anisotropic Eliashberg theory in PBEsol predicts that AlB2-type beryllium diboride has a superconducting temperature by anisotropic Eliashberg theory of 25.8 K.
anisotropic Eliashberg theory in PBEsol gives HfTiZn (I4mm) a superconducting temperature by anisotropic Eliashberg theory of 2.2 K.
anisotropic Eliashberg theory in PBEsol gives LaRhC<sub>2</sub> (Amm2) a superconducting temperature by anisotropic Eliashberg theory of 0.0 K.
anisotropic Eliashberg theory in PBEsol predicts that Zr4PdP (P4/mcc) has a superconducting temperature by anisotropic Eliashberg theory of 1.4 K.
anisotropic Eliashberg theory in PBEsol predicts that YRh<sub>3</sub>B<sub>2</sub> (P6/mmm) has a superconducting temperature by anisotropic Eliashberg theory of 3.9 K.
anisotropic Eliashberg theory in PBEsol predicts that CaTl3 (Pm-3m) has a superconducting temperature by anisotropic Eliashberg theory of 1.9 K. In the lab, it shows a superconducting temperature of 2 K.
anisotropic Eliashberg theory in PBEsol gives PdPtPo<sub>2</sub> (P-3m1) a superconducting temperature by anisotropic Eliashberg theory of 1.2 K.
anisotropic Eliashberg theory in PBEsol gives La<sub>2</sub>YGa<sub>2</sub> (P4/mbm) a superconducting temperature by anisotropic Eliashberg theory of 2.8 K.